Calculations on SnSi4C5 in Imm2 (-1% biaxial strain in the (001) plane) with GFN1-xTB (tight binding) (remark: doubtful) yield a hole mass (harmonic mean over directions) of 0.853 m_e.
Calculations on pyrochlore Lu₂Ti₂O₇ (-2% biaxial strain in the (001) plane) with DFT (PBEsol) yield a density of 7.801 g/cm³, a mean distance to the nearest neighbour of 1.982 Å, a shortest distance from Lu to its first shell of neighbours of 2.129 Å, a longest distance from Lu to its first shell of neighbours of 2.382 Å and a strain normal to the (001) plane of 1.358 %. In experiments on unstrained Lu2Ti2O7 (Fd-3m), the density is 7290 kg/m³.
With DFT-LDA, we obtain for cubic CrN (remark: not the ground state) a magnetic moment of 0.8 μB per atom.
Calculations on ZnSiN2 in P3m1 (+1.5% biaxial strain in the (0001) plane, other dimensions held) with GW (G₀W₀@PBE) yield a computed smallest direct gap of 1.757 eV.